Calculations on KTlCu2Br3Cl (P1) with HSE (remark: doubtful) yield a mixing energy relative to KTlCu2Cl4 and KTlCu2Br4 in the I222 structure of 2.051 meV/atom.